First-principles data

With r2SCAN ΔSCF on r2SCAN+rVV10 geometries, we obtain for a surface Zn atom (bonded to 3 O, and to Cl of the adsorbate; 1.4 Å below the adsorbate-free surface's top heavy atom; Zn-O 1.95 to 1.97 Å, Zn-adsorbate Cl 2.44 Å) beside intact adsorbed HfCl4 on hydroxylated w-ZnO(0001) with a bridging OH coverage of 5.6 nm⁻² (adsorbate coverage of 0.92 per nm²) (remark: its lab check passed, but had no case like this; the slab has an unscreened polarization field; the slab's own field lowers the top's lines by roughly 0.2 eV against the substrate's; its calibration, in a metal, may not carry over; a bond of the surface opens) an EB(Zn 2p3/2) (adsorbate-free surface E_vac = 0, calibrated to one experimental line) of 1024.85 eV.

Calculations on a Sr substitutional on Ge (Sr_Ge) in rutile germania with r2SCAN yield a Sr–O nearest-neighbour bond length for charge -1 of 2.15 Å, a displacement of Sr from the lattice site in charge state -1 of 0.45 Å, a Sr–O nearest-neighbour bond length for charge -2 of 2.16 Å and a displacement of Sr from the lattice site in charge state -2 of 0.40 Å.

Calculations on near-interface Si dangling bond (back bonds: 2 Si, 1 O) in Al2O3 on Si(001) (0.6 Å into the Si from interface 1, the upper (001) face of Si against Al2O3, total charge 0, reaction: Si• + HCl → Si-Cl + H) with HISS (remark: one path at one site in one model; not checked against measurements) yield a reaction energy at infinite separation of reactants and products of 0.96 eV.

Calculations on the reaction O-H* + O-AlMe(OiPr)* → (O)2Al(OiPr)* + CH4 (later ligand exchange; following O-H* + AlMe2(OiPr) → O-AlMe(OiPr)* + CH4; the grafted Al is bonded to one O and one OH of the surface) on Si(100)-(2×1) with one Si–OH and one Si–H on every dimer (same-side OH ordering along the row) (cell area 1.18 nm²) with transition-state theory on RPBE//r2SCAN+rVV10 (remark: r2SCAN+rVV10 missed its lab check on barriers) yield a log10 of the first-order rate constant for barrier crossing in 1/s at 100 °C of 4.1, a log10 of the first-order rate constant for barrier crossing in 1/s at 200 °C of 5.9, a log10 of the first-order rate constant for barrier crossing in 1/s at 300 °C of 7.1 and a log10 of the first-order rate constant for barrier crossing in 1/s at 400 °C of 7.9.

With r2SCAN+rVV10//rev-vdW-DF2, we obtain for the reaction 5 MoO2Cl2(g) + 11/2 SiH3CH3(g) → Mo5Si3(s) + 5/2 SiCl4(g) + 11/2 CO(g) + 33/2 H2(g) + 9/4 O2(g) (remark: this method missed its lab check, putting depositions too far uphill) a reaction energy (electronic) of 16.10 eV, a reaction Gibbs energy at 200 °C with all gaseous species at partial pressures of 1 bar of 5.40 eV, a reaction Gibbs energy at 300 °C with all gaseous species at partial pressures of 1 bar of 3.59 eV and a reaction Gibbs energy at 400 °C with all gaseous species at partial pressures of 1 bar of 1.74 eV.

With rev-vdW-DF2//r2SCAN+rVV10, we obtain for the ligand transfer Cl* + Sn(acac)2 → acac* + SnCl(acac), which hands acac to a top Cu atom (originally bonded to 3 Cl) on CuCl(110) (1.60 nm² supercell) (remark: not checked against measurements; the product has a lower form; the whole slab distorted, so it may not be the real surface) a net reaction energy including product desorption, relative to the separated reactants of 0.86 eV and a product desorption energy of 1.21 eV.

Calculations on an In atom (in C6H18ClInSbSi2; bonded to Cl and Sb, and to 2 O of the surface) of the adsorbed product of the step O-InCl2* + Sb(SiMe3)3 → O-InCl(Sb(SiMe3)2)* + SiMe3Cl (earlier: InCl3 monomer binds at O-H and loses Cl as HCl) on (101)-oriented α-cristobalite SiO2 with a single-silanol surface concentration of 4.9 × 10¹⁴ cm⁻² (adsorbate coverage of 0.61 per nm²) with r2SCAN on r2SCAN+rVV10 geometries (remark: the product may have lower forms) yield a Bader atomic charge q(In) in the electronic ground state of 1.30 e.

With RPBE on r2SCAN geometries, we obtain for palladium interstitial in amorphous Ru72B28 (relaxed from the largest voids, site-averaged) (remark: not checked against measurements; a learned potential made the glass) an insertion energy relative to bulk Pd of 1.29 eV and a saddle-point energy of the lowest-barrier hop relative to bulk Pd of 3.06 eV.

Calculations on an O atom (neighbours Ga at 1.84 Å (which has 4 O), Ga at 2.06 Å (5 O), In at 2.08 Å (4 O)) in amorphous indium gallium zinc oxide with an atomic ratio of In:Ga:Zn = 2:3:1 (melt-quench model no. 7, without defects) with r2SCAN (remark: not checked against measurements; a learned potential made the glass) yield an initial-state chemical shift of the O 1s binding energy from its mean in the defect-free film of -0.14 eV.

Calculations on a Zr substitutional on Y paired with a Ge substitutional on Y (Zr_Y–Ge_Y) in bixbyite yttria (most favourable atomic arrangement for each defect charge) with r2SCAN (remark: the supercell may bias an open shell's anisotropy; not checked against measurements) yield a minimum principal component of the elastic dipole tensor, charge state -1, Fermi level at the valence band maximum (positive for expansion) of -5.1 eV, a median eigenvalue of Pij for q = -1 and EF = Ev (positive = lattice expansion) of 3.1 eV and a maximum eigenvalue of the elastic dipole tensor Pij for q = -1 and EF = E_VBM (positive = expansive) of 5.1 eV.

Calculations on a vacant O site paired with a N substitutional on O (Va_O–N_O) in corundum (aluminum oxide) (net spin moment: 1 μB for charge 0, 0 μB for charge -1) with DD-r2SCAN (remark: such values missed their lab check) yield a photoluminescence linewidth at 0 K for recombination of a conduction-band electron with the defect in charge state 0 of 0.75 eV and a full width at half maximum of the emission band at 0 K for hole capture at charge -1 of 0.78 eV.

Calculations on an O atom (bonded to 2 In and 2 Ga; 2.71 Å from the defect) at interstitial H (charge -1; as H on metal; nearest metals Ga at 1.6 Å, In at 2.3 Å, In at 3.0 Å, Ga at 3.4 Å and In at 3.5 Å) in amorphous In-Ga oxide (In:Ga = 3:1) with r2SCAN (remark: not checked against measurements; a learned potential made the glass; usually not the lowest form at this charge; includes a lasting rearrangement of the glass; without the cell's charged background, about 0.2 eV higher per unit of positive charge; with the core hole its sign may differ) yield an initial-state chemical shift of the O 1s binding energy from its mean in the defect-free film of 0.34 eV and an O 1s binding energy shift without final-state effects, relative to the same atom in the absence of the defect of 0.09 eV.

Calculations on gaseous SbCl2(NEt2)⁺ (doublet, cation of: dichloro(diethylamido)antimony) with ωB97X-D3(BJ) (remark: the ion is at best metastable) yield a Hirshfeld charge of the antimony atom of 0.63 e, an algebraically smallest Hirshfeld charge of an individual chlorine atom of -0.09 e, a most positive stockholder (Hirshfeld) charge of any Cl atom of -0.07 e, a Hirshfeld partial charge on the diethylamino group of 0.53 e, a Hirshfeld atomic spin population of antimony of 0.01 and a minimum Cl atomic spin population (Hirshfeld) of 0.00.

Calculations on one CH4 molecule in TiSi2O6 with an amorphous structure (at one cell's bottleneck, in a ring of 1 Ti, 5 Si and 6 O atoms, centred 1.81 Å from the nearest atom of the undisturbed glass, closest contact H to O 2.07 Å) with rev-vdW-DF2 on r2SCAN+rVV10 geometries (remark: not checked against measurements; a learned potential made the glass) yield a permeation barrier (highest point on the lowest-barrier path through the glass, relative to the free gas) of 1.92 eV and a diffusion activation energy ED (maximum along the most favourable pathway through the glass, measured from the most stable site) of 2.19 eV.

With HSE06 on r2SCAN geometries, we obtain for an O atom (bonded to 1 In, 1 Ga and 2 Zn; 2.87 Å from the defect) at an O vacancy holding one H (charge +1; as H on metal; the missing O was bonded to 1 In, 1 Ga and 2 Zn; nearest metals Ga at 1.9 Å, Zn at 2.3 Å, In at 2.5 Å, Zn at 2.6 Å and Ga at 3.2 Å) in amorphous indium gallium zinc oxide with an atomic ratio of In:Ga:Zn = 3:2:1 (remark: such values missed their lab check; a learned potential made the glass; includes a lasting rearrangement of the glass) a C_Q(¹⁷O) of -2.03 MHz.

With vdW-DF2, we obtain for CO adsorbate on a clean TiC(100) substrate (molecularly adsorbed at 0.82 per nm²) a nearest adsorbate C–surface C bond distance of 1.31 Å.